Ni2Pt6GeSi3 (Pm)
functional: PBE
average distance from Ni to its 13 nearest neighbors: 2.849 angstrom
average distance from Pt to its 13 nearest neighbors: 2.860 angstrom